DFT results

Hf4PdPt (P4/mmm)
functional: DFT-r2SCAN
first-neighbor distance r(Hf–Pt): 2.86 Å
first-neighbor distance r(Hf–Pd): 2.88 Å

CuHf₃Zn₂ (P4/mmm)
functional: DFT-r2SCAN
first-neighbor distance r(Hf–Cu): 2.80 Å
first-neighbor distance r(Hf–Zn): 2.84 Å

Rb4NpF10 (I4/m)
functional: DFT-r2SCAN
first-neighbor distance r(Np–F): 2.12 Å
first-neighbor distance r(Rb–F): 2.63 Å

BiCaPt₄ (F4̄3m)
functional: DFT-r2SCAN
NN Pt–Pt separation: 2.71 Å
first-neighbor distance r(Ca–Pt): 3.18 Å
first-neighbor distance r(Pt–Bi): 3.18 Å

ordered Sr₀.₅Ca₀.₅ (P4/nmm)
functional: DFT-r2SCAN
NN Ca–Ca separation: 3.88 Å
first-neighbor distance r(Sr–Ca): 4.10 Å

Ca₂In₃La (Cmmm)
functional: DFT-r2SCAN
first-neighbor distance r(Ca–In): 3.28 Å
first-neighbor distance r(La–In): 3.37 Å

C₁₅H₂₁BrO₂ (P2₁)
functional: r2SCAN+rVV10
first-neighbor distance r(H–O): 0.97 Å
first-neighbor distance r(C–H): 1.08 Å
NN C–C separation: 1.39 Å
first-neighbor distance r(C–Br): 1.91 Å

AgCu₅Sc₆ (Cmmm)
functional: DFT-r2SCAN
first-neighbor distance r(Sc–Cu): 2.77 Å
first-neighbor distance r(Sc–Ag): 2.86 Å

NaNi₂S₃ (P3̄m1)
functional: DFT-r2SCAN
first-neighbor distance r(Ni–S): 2.19 Å
first-neighbor distance r(Na–S): 2.94 Å

AlCuGe (F4̄3m)
functional: DFT-r2SCAN
first-neighbor distance r(Cu–Al): 2.49 Å
first-neighbor distance r(Cu–Ge): 2.49 Å

Sr3Fe2HfO9 (P-3m1)
functional: r2SCAN+U
first-neighbor distance r(Fe–O): 1.91 Å
first-neighbor distance r(Hf–O): 2.04 Å
first-neighbor distance r(Sr–O): 2.72 Å

AuGaPt₂ (P4/mmm)
functional: DFT-r2SCAN
first-neighbor distance r(Pt–Ga): 2.61 Å
NN Au–Au separation: 2.90 Å

Au₂Ba₈Zn (P1)
functional: DFT-r2SCAN
first-neighbor distance r(Ba–Au): 3.22 Å
first-neighbor distance r(Ba–Zn): 3.31 Å

GeMgNiO₄ (Imma)
functional: r2SCAN+U
first-neighbor distance r(Ge–O): 1.85 Å
first-neighbor distance r(Mg–O): 1.95 Å
first-neighbor distance r(Ni–O): 2.04 Å

AsNTi₃ (Cmcm)
functional: DFT-r2SCAN
first-neighbor distance r(Ti–N): 2.05 Å
first-neighbor distance r(Ti–As): 2.56 Å

C20H34N6NiO4 (P-1)
functional: r2SCAN+rVV10
first-neighbor distance r(N–H): 1.02 Å
first-neighbor distance r(H–C): 1.08 Å
first-neighbor distance r(C–O): 1.25 Å
NN C–C separation: 1.39 Å
first-neighbor distance r(N–C): 1.43 Å
first-neighbor distance r(N–Ni): 2.06 Å